DFT results

compound; symmetry; theory; mean atomic volume [Å³ per atom]
Zn₄STe₃; Cm; HSE06; 26.6